Formula  System  Theory  Remark  Result
H-terminated Ge(001)-(2×1) except at the reaction site  reaction CH3* + H* → CH4(g) (recombinative desorption) at neighbouring atoms of two dimers in one row (Ge-CH3 and Sn-H), 2.56 nm² simulation cell  HSE06-D3(BJ)//r2SCAN+rVV10 with a ωB97M-V cluster correction  r2SCAN+rVV10 missed its lab check on barriers  ΔE‡ 2.68 eV; ΔE‡_rev (adsorbed products) 1.84 eV
(0001) surface of β-Si<sub>3</sub>N<sub>4</sub> terminated by NH<sub>2</sub> (6.0 nm⁻²) and NH (6.0 nm⁻²)  etch step (*N)2(*NH)SiF + HF(g) → (*N)2SiF2···*NH2 (HF adding across the Si-N back bond (to *NH); biaxially strained by -4%), lateral cell size: 1.38 nm²  HSE06-D3(BJ)//r2SCAN+rVV10 with a CCSD(T) cluster correction  r2SCAN+rVV10 missed its lab check on barriers; a lower path may exist  E<sub>act</sub> (adsorbed reactants → TS) 1.98 eV
SiO<sub>2</sub>(101) surface (α-cristobalite) bearing 4.9 OH/nm² as single silanols  reaction O-VOCl2* + H2O + H2O → O-VOCl(OH)* + HCl + H2O (co-reactant's ligand exchange; following O-H* + VOCl3 → O-VOCl2* + HCl; the grafted V is bonded to one O of the surface), 1.63 nm² simulation cell  r2SCAN+rVV10  this method missed its lab check on barriers  barrier height referenced to the adsorbed state 0.60 eV; transition-state energy relative to the separated reactants -0.68 eV; ΔE‡_rev (adsorbed products) 0.03 eV; ΔE‡_overall, largest rise from any state to a subsequent one, desorption step included 1.34 eV
amorphous SiOC (9 at.% C, no H, modeled as Si<sub>42</sub>C<sub>10</sub>O<sub>64</sub>)  reaction Si-O + H2S → Si-SH + H-O of one molecule with one Si-O bond, at the bond with the lowest TS energy found  r2SCAN+rVV10  barely checked against measurements; the glass is a bond-switching model; probably about 0.2 eV too low, to judge by coupled cluster on molecules  ΔE‡ relative to the molecule's lowest minimum beside the bond 0.94 eV
clean Si(001)-(2×1) with its surface layer replaced by Ge  reaction Sn (second layer) + Ge (top layer) → Sn (top layer) + Ge (second layer) (direct exchange between the top two layers; the two bonded atoms swap places directly, with no adatom or vacancy to help), 2.36 nm² simulation cell  RPBE//r2SCAN+rVV10  not checked against measurements; a bare dimer is flat rather than buckled in some state; may be too high, as neighbouring dimers tilt alike at a saddle  forward activation energy, maximum minimum-to-transition-state rise 1.08 eV; reverse reaction barrier, largest minimum-to-saddle-point rise 1.34 eV
Ge(100)-(2×1), with one F on each dimer atom  etch step (*Ge)2(*GeF)GeF + H2O(g) → (*Ge)2GeF(OH) + *GeHF (H2O breaking the Ge-Ge dimer bond), 1.28 nm² cell  rev-vdW-DF2//r2SCAN+rVV10  r2SCAN+rVV10 missed its lab check on barriers  E<sub>act</sub> (adsorbed reactants → TS) 0.75 eV; transition-state energy relative to the separated reactants 0.11 eV; reverse barrier height 0.71 eV
α-Al<sub>2</sub>O<sub>3</sub>(0001) covered by 5.1 terminal F and 5.1 bridging F atoms per nm²  etch step *AlF2 + HCl(g) → *AlF2-Cl + H (on 1 O) (HCl splitting its H-Cl bond), lateral cell size: 1.37 nm²  rev-vdW-DF2//r2SCAN+rVV10  not checked against measurements  E<sub>act</sub> (adsorbed reactants → TS) 0.66 eV; transition-state energy relative to the separated reactants 0.29 eV; reverse barrier height 0.53 eV; effective barrier (largest energy rise from an earlier to a later state along the pathway) 0.66 eV
MgCl<sub>2</sub> (10-14)  ligand transfer Cl* + Htfac → tfac* + HCl (tfac = trifluoroacetylacetonate), which hands tfac to a top Mg atom (originally bonded to 5 Cl), in-plane supercell area: 1.56 nm2  r2SCAN+rVV10  this method missed its lab check on barriers; a higher saddle may lie on the way; a lower path may exist; the saddle may be that of another motion  E(TS) − E(adsorbed state) 1.35 eV; transition-state energy relative to the separated reactants 0.27 eV; barrier for the reverse step, starting from the adsorbed products 0.13 eV
bixbyite In<sub>2</sub>O<sub>3</sub>(111) with a bridging hydroxyl coverage of 3.4 OH/nm²  reaction O-GaCl2* + H2O → O-GaCl(OH)* + HCl (co-reactant's ligand exchange; following O-H* + GaCl3 → O-GaCl2* + HCl; the grafted Ga is bonded to one O and one OH of the surface), 1.78 nm² simulation cell  r2SCAN+rVV10  this method missed its lab check on barriers; a lower path may exist; the barrier may be largely the molecule's release from another site  barrier height referenced to the adsorbed state 1.44 eV; transition-state energy relative to the separated reactants 0.30 eV; reverse reaction barrier measured from an intermediate 0.15 eV; ΔE‡_overall, largest rise from any state to a subsequent one, desorption step included 1.77 eV
(-111) surface of monoclinic HfO<sub>2</sub>, hydroxylated with 2.3 terminal and 2.3 bridging OH plus 2.3 H<sub>2</sub>O per nm²  reaction O-H* + AlCl3 → O-AlCl2* + HCl (first ligand exchange), computational cell spanning 1.31 nm^2  RPBE//r2SCAN+rVV10  r2SCAN+rVV10 missed its lab check on barriers; other bonds change too  E<sub>act</sub> (adsorbed reactants → TS) 0.48 eV; transition-state energy relative to the separated reactants -0.48 eV; ΔE‡_rev (adsorbed products → TS) 0.58 eV; effective activation barrier E<sub>eff</sub> (maximum height of any state above any preceding state, desorption included) 0.48 eV
(OH + H)/Si<sub>0.5</sub>Ge<sub>0.5</sub>(100) (one Si–OH and one Ge–H per dimer, alternate sides of the row)  etch step (*GeH)(*Si)2Si(OH) + HF(g) + H2O(g) → (*Si)2SiF(OH) + *GeH2 + H2O(g) (HF breaking the Si-Ge dimer bond, with H2O as the proton's relay), reactant geometry at Si: r(Si–O) = 1.66, r(Si–Si) = 2.35 and 2.36, r(Si–Ge) = 2.47 Å, scissile bond 2.47 Å, A<sub>cell</sub> = 1.22 nm²  rev-vdW-DF2//r2SCAN+rVV10  r2SCAN+rVV10 missed its lab check on barriers; one random arrangement of the alloy  E<sub>act</sub> (adsorbed reactants → TS) 0.77 eV; transition-state energy relative to the separated reactants -0.44 eV; ΔE‡_rev (adsorbed products → TS) 1.23 eV; ΔE<sub>overall</sub> (maximum of later-state minus earlier-state energy, incl. desorption) 0.77 eV
amorphous LaAlO3  reaction Al-O + H2 → Al-H + H-O of one molecule with one Al-O bond, at one 1.76 Å bond picked for a low transition state, with the attacked Al bonded to 4 O, and the leaving O to 1 Al and 3 La at angles of 84°, 123° and 131° to the bond  PBE0-D3(BJ) on r2SCAN+rVV10 geometries  barely checked against measurements; a learned potential made the glass; other bonds change too; probably about 0.2 eV too low, to judge by coupled cluster on molecules; the search is unsure in glasses with a metal; includes the molecule's move from another atom, where it may react more easily; the attacked bond doesn't fully break; a higher saddle may lie on the way  ΔE‡ relative to the molecule's lowest minimum beside the bond 0.84 eV
amorphous-phase Hf<sub>2</sub>Si<sub>2</sub>O<sub>5</sub>N<sub>2</sub>  reaction Si-O + HBr → Si-Br + H-O of one molecule with one Si-O bond, one typical bond, r = 1.67 Å, θ(Si–O–Si) = 129°, nearest neighbors of attacked Si: 2 O and 2 N, of leaving O: 2 Si  r2SCAN on r2SCAN+rVV10 geometries  barely checked against measurements; a learned potential made the glass; other bonds change too; probably about 0.2 eV too low, to judge by coupled cluster on molecules; the search is unsure in glasses with a metal; the highest of 2 saddles; includes the molecule's move from another atom, where it may react more easily  ΔE‡ relative to the molecule's lowest minimum beside the bond 0.11 eV
Si(110) surface with each topmost Si atom bonded to one H atom  etch step (*Si)(*SiH)2Si(OCH3) + HF(g) → (*Si)(*SiH)SiF(OCH3) + *SiH2 (HF breaking the Si-Si chain bond), lateral cell size: 1.25 nm²  rev-vdW-DF2//r2SCAN+rVV10  r2SCAN+rVV10 missed its lab check on barriers  E<sub>act</sub> (adsorbed reactants → TS) 1.70 eV; transition-state energy relative to the separated reactants 1.38 eV; reverse barrier height 1.53 eV
(110)-oriented IrO<sub>2</sub> with a clean surface  etch step CCl4(g) → CCl3 (on 1 Ir) + Cl (on 1 Ir), where the CCl3 is held only through its Cl, with no bond from its C to the surface (CCl4 breaking its C-Cl bond), in-plane supercell area: 1.20 nm2  r2SCAN+rVV10  not checked against measurements  E(TS) − E(adsorbed state) 0.20 eV; transition-state energy relative to the separated reactants -1.76 eV; overall activation energy, taken as the largest climb from any state to a later one 0.20 eV
hydroxylated wurtzite ZnO(10-10), with 3.0 terminal OH, 3.0 bridging OH and 3.0 H2O per nm²  etch step *Zn + *OH + HF(g) + HF(g) → *Zn-F + HF(g) + H2O(g) (HF turning OH into H2O, with a second HF as the proton's relay), lateral cell size: 1.34 nm²  rev-vdW-DF2//r2SCAN+rVV10  not checked against measurements; a barrierless path may exist; a higher saddle may lie on the way; the saddle covers only a later part of the step  activation energy relative to the start of the reaction path 0.13 eV; transition-state energy relative to the separated reactants -1.28 eV; ΔE<sub>overall</sub> (maximum of later-state minus earlier-state energy, incl. desorption) 1.24 eV